Calculated properties

r²SCAN+rVV10 predicts that P4/nmm LaOF(100)/ML WSe2 (remark: an idealized interface; this method failed its lab check) has an inverse interface capacitance with relaxed ions of 6.9 m²/F and an added equivalent oxide thickness with relaxed ions of 2.4 Å.
r²SCAN+rVV10 gives I-42d SiO2(100)/ML WSe2 (remark: an idealized interface; this method failed its lab check) an inverse interface capacitance with relaxed ions of 4.6 m²/F and an added equivalent oxide thickness with relaxed ions of 1.6 Å.
r²SCAN+rVV10 predicts that P-3m1 La2O3(0001)/ML WSe2 (remark: an idealized interface; this method failed its lab check) has an inverse interface capacitance with relaxed ions of 5.0 m²/F and an added equivalent oxide thickness with relaxed ions of 1.7 Å.
r²SCAN+rVV10 gives P42/nmc ZrO2(001) on P42/mnm MoO2(001) (remark: an idealized interface; this method failed its lab check) an inverse interface capacitance with relaxed ions of 2.1 m²/F and an added equivalent oxide thickness with relaxed ions of 0.7 Å.
r²SCAN+rVV10 gives Fm-3m MgO(100)/P-6m2 WC(10-10) (remark: an idealized interface; this method failed its lab check) an inverse interface capacitance with relaxed ions of -2.6 m²/F and an added equivalent oxide thickness with relaxed ions of -0.9 Å.
r²SCAN+rVV10 gives epitaxial HfO2/Si(001), with 2 added O atoms (remark: an idealized interface; not checked against measurements) an inverse interface capacitance with relaxed ions of 7.3 m²/F and an added equivalent oxide thickness with relaxed ions of 2.5 Å.
r²SCAN+rVV10 gives P42/mnm TiO2(101)/Fm-3m Ir(111) (remark: it rests on a soft mode; an idealized interface; this method failed its lab check) an inverse interface capacitance with relaxed ions of -0.2 m²/F and an added equivalent oxide thickness with relaxed ions of -0.1 Å.
r²SCAN+rVV10 gives P4/nmm LaOBr(001)/Im-3m Nb(110) (remark: an idealized interface; this method failed its lab check) an inverse interface capacitance with relaxed ions of -1.3 m²/F and an added equivalent oxide thickness with relaxed ions of -0.4 Å.
r²SCAN+rVV10 predicts that P21/c La2Si2O7(001)/P4/mmm TiAl(001) (remark: an idealized interface; this method failed its lab check) has an inverse interface capacitance with relaxed ions of -0.2 m²/F and an added equivalent oxide thickness with relaxed ions of -0.1 Å.
r²SCAN+rVV10 predicts that P63/mmc BN(0001)/Fm-3m Ir(111) (remark: an idealized interface; this method failed its lab check) has an inverse interface capacitance with relaxed ions of -1.7 m²/F and an added equivalent oxide thickness with relaxed ions of -0.6 Å.
r²SCAN+rVV10 gives I41/amd HfSiO4(101)/Fm-3m Ir(100) (remark: an idealized interface; this method failed its lab check) an inverse interface capacitance with relaxed ions of 0.3 m²/F and an added equivalent oxide thickness with relaxed ions of 0.1 Å.
r²SCAN+rVV10 gives Pnma YScO3(100) on Fm-3m Rh(110) (remark: an idealized interface; this method failed its lab check) an inverse interface capacitance with relaxed ions of 0.3 m²/F and an added equivalent oxide thickness with relaxed ions of 0.1 Å.
r²SCAN+rVV10 gives Pca21 ZrO2(100)/Fm-3m ZrN(100) (remark: carriers leaked into the film; an idealized interface; this method failed its lab check) an inverse interface capacitance with relaxed ions of -0.3 m²/F and an added equivalent oxide thickness with relaxed ions of -0.1 Å.
r²SCAN+rVV10 gives R-3c Al2O3(0001)/Im-3m Nb(111) (remark: an idealized interface; this method failed its lab check) an inverse interface capacitance with relaxed ions of 0.3 m²/F and an added equivalent oxide thickness with relaxed ions of 0.1 Å.
r²SCAN+rVV10 predicts that amorphous SiO2 on 4H-SiC(11-20), slab 3 of 3 (remark: an idealized interface; not checked against measurements) has an inverse interface capacitance with relaxed ions of 3.8 m²/F and an added equivalent oxide thickness with relaxed ions of 1.3 Å.
r²SCAN+rVV10 gives Pbam PbZrO3(001) (distorted by relaxation)/Fm-3m TiN(100) (remark: carriers leaked into the film; it rests on a soft mode; an idealized interface; this method failed its lab check) an inverse interface capacitance with relaxed ions of 0.2 m²/F and an added equivalent oxide thickness with relaxed ions of 0.1 Å.
r²SCAN+rVV10 predicts that P63mc AlN(10-10) on Fm-3m TiC(100) (remark: an idealized interface; this method failed its lab check) has an inverse interface capacitance with relaxed ions of -0.8 m²/F and an added equivalent oxide thickness with relaxed ions of -0.3 Å.
r²SCAN+rVV10 gives Fm-3m BaF2(110)/Im-3m Fe(110) (remark: an idealized interface; this method failed its lab check) an inverse interface capacitance with relaxed ions of -1.6 m²/F and an added equivalent oxide thickness with relaxed ions of -0.6 Å.
r²SCAN+rVV10 gives P4/nmm LaOBr(001)/Fm-3m Pt(100) (remark: an idealized interface; this method failed its lab check) an inverse interface capacitance with relaxed ions of -0.5 m²/F and an added equivalent oxide thickness with relaxed ions of -0.2 Å.
r²SCAN+rVV10 gives P21 HfZrO4(10-2)/Fm-3m CoSi2(110) (remark: an idealized interface; this method failed its lab check) an inverse interface capacitance with relaxed ions of 0.7 m²/F and an added equivalent oxide thickness with relaxed ions of 0.3 Å.
r²SCAN+rVV10 gives F-43m BN(110)/ML HfS2 (remark: an idealized interface; this method failed its lab check) an inverse interface capacitance with relaxed ions of 10.7 m²/F and an added equivalent oxide thickness with relaxed ions of 3.7 Å.
r²SCAN+rVV10 gives P21 HfZrO4(10-2)/ML WSe2 (remark: an idealized interface; this method failed its lab check) an inverse interface capacitance with relaxed ions of 7.0 m²/F and an added equivalent oxide thickness with relaxed ions of 2.4 Å.
r²SCAN+rVV10 gives R3c LiTaO3(11-20)/Fm-3m TiN(100) (remark: it rests on a soft mode; an idealized interface; this method failed its lab check) an inverse interface capacitance with relaxed ions of 0.6 m²/F and an added equivalent oxide thickness with relaxed ions of 0.2 Å.
r²SCAN+rVV10 gives Pnma LaScO3(100)/Fm-3m Al(110) (remark: an idealized interface; this method failed its lab check) an inverse interface capacitance with relaxed ions of 0.4 m²/F and an added equivalent oxide thickness with relaxed ions of 0.1 Å.